Calculated properties

HSE06 predicts that BaCu3S3 [#223] has a density of 5.13 g/cm³ and an energy above competing phases of 31 meV/atom.
r²SCAN+rVV10 predicts that Ti3InN [Pm-3m] has a density of 6.18 g/cm³, an energy above competing phases of 27 meV/atom, a cohesive energy of 5.45 eV/atom and a states at Fermi level of 0.44 per eV per atom. When it is measured, the density is 6.15 g/cm³ (cubic, X-ray density).
r²SCAN+U gives BaCo2(PO4)2 [#147] a density of 3.69 g/cm³ and an energy above competing phases of 24 meV/atom.
r2SCAN gives delta-NiIn [#221] a density of 9.54 g/cm³, an energy above competing phases of 106 meV/atom, a cohesive energy of 3.64 eV/atom and a states at Fermi level of 0.43 per eV per atom.
r2SCAN gives Hf3Pd12Zn [P4/mmm] a density of 12.57 g/cm³, an energy above competing phases of -6 meV/atom, a cohesive energy of 5.13 eV/atom and a states at Fermi level of 0.36 per eV per atom.
r2SCAN gives Fe3Pd5 [#65] a density of 10.30 g/cm³, an energy above competing phases of 17 meV/atom, a cohesive energy of 4.44 eV/atom and a states at Fermi level of 0.61 per eV per atom.
r²SCAN+rVV10 predicts that ZnHfN2 [#156] has a density of 9.43 g/cm³, an energy above competing phases of -67 meV/atom and a cohesive energy of 5.74 eV/atom.
r²SCAN+rVV10 gives PtCd7Sb16 [I222] a density of 6.61 g/cm³, an energy above competing phases of 123 meV/atom and a cohesive energy of 2.48 eV/atom.
r2SCAN gives Ti16B [#164] (no spin) a density of 4.49 g/cm³, a cohesive energy of 4.78 eV/atom and a states at Fermi level of 0.618 per eV per atom.
r²SCAN+rVV10 predicts that PbSi7 [#215] has a density of 3.81 g/cm³, an energy above competing phases of 174 meV/atom, a cohesive energy of 4.43 eV/atom and a states at Fermi level of 0.02 per eV per atom.
r2SCAN gives CuGaOS [#14] a density of 4.49 g/cm³, an energy above competing phases of 90 meV/atom and a cohesive energy of 4.20 eV/atom.
r2SCAN predicts that Sm2ErSi2 [#127] has a density of 7.12 g/cm³, an energy above competing phases of -18 meV/atom and a states at Fermi level of 0.62 per eV per atom.
SCAN predicts that H-type lanthanum disilicate has a density of 5.12 g/cm³. Measurements on La2Si2O7 (monoclinic, P21/c) find a density of 4.85 g/cm³.
r²SCAN+U gives Ca2BiCrO6 [#36] a density of 5.00 g/cm³ and an energy above competing phases of -16 meV/atom.
r²SCAN+rVV10 gives AgAu7 [#225] a density of 17.97 g/cm³, an energy above competing phases of 0 meV/atom, a cohesive energy of 3.76 eV/atom and a states at Fermi level of 0.26 per eV per atom.
r2SCAN gives HfMn4P2 [#136] a density of 8.48 g/cm³, an energy above competing phases of 59 meV/atom, a cohesive energy of 4.36 eV/atom and a states at Fermi level of 0.73 per eV per atom.
r²SCAN+rVV10 gives YRe2SiC [Cmcm] a density of 10.81 g/cm³, an energy above competing phases of -18 meV/atom, a cohesive energy of 7.11 eV/atom and a states at Fermi level of 0.42 per eV per atom.
r²SCAN+rVV10 gives ScGeTe3 [#148] a density of 5.36 g/cm³, an energy above competing phases of -24 meV/atom and a cohesive energy of 3.93 eV/atom.
r2SCAN gives Ca5Pb3 [#193] a density of 5.15 g/cm³, an energy above competing phases of 25 meV/atom, a cohesive energy of 3.04 eV/atom and a states at Fermi level of 0.73 per eV per atom.
r2SCAN predicts that NbSb3O7 [#20] has a density of 5.81 g/cm³, an energy above competing phases of 155 meV/atom and a cohesive energy of 4.83 eV/atom.
r2SCAN predicts that MgCuZn [#74] has a density of 5.72 g/cm³, an energy above competing phases of -19 meV/atom, a cohesive energy of 2.57 eV/atom and a states at Fermi level of 0.23 per eV per atom.
r2SCAN predicts that CaRh6Si3Sb [#187] has a density of 8.47 g/cm³, an energy above competing phases of 79 meV/atom, a cohesive energy of 5.46 eV/atom and a states at Fermi level of 0.31 per eV per atom.
HSEsol gives Cd8Si8Sb15As [#5] a density of 5.43 g/cm³ and an energy above competing phases of 63 meV/atom.
r²SCAN+rVV10 gives half-Heusler LiGaSn a density of 5.19 g/cm³, an energy above competing phases of -54 meV/atom, a cohesive energy of 3.02 eV/atom and a states at Fermi level of 0.03 per eV per atom.